Calculated properties

- W on the Si site at the (112)[1-10] symmetric tilt grain boundary in C11b MoSi$_{2}$, substituting for Si on the boundary plane, one solute atom per 0.82 nm²: r2SCAN (remark: not checked against measurements; the solute relaxes over 1 Å off that site) segregation energy from a substitutional site in bulk MoSi2 (negative if bound) -2.52 eV